compound	space group	theory	atomic volume [Å³/atom]
intermetallic Mn2CrAl	Fm-3m, No. 225	DFT (r2SCAN)	14
intermetallic VFe3Ga	Cmcm, No. 63	DFT (r2SCAN)	12
BaBiF6	R-3m	DFT (r2SCAN)	16
Li2NdTmSe4	P2/m	DFT (r2SCAN)	24
intermetallic Ba2LaPt	Amm2, No. 38	r²SCAN+rVV10	43
Rb2Ca2NpO6 (rubidium calcium neptunium oxide)	C2/m, No. 12	r²SCAN+U	18
Sm2CoGa8	P4/mmm	DFT (r2SCAN)	18
Cs3TlNi2F9 (cesium thallium nickel fluoride)	P-3m1, No. 164	r²SCAN+U	16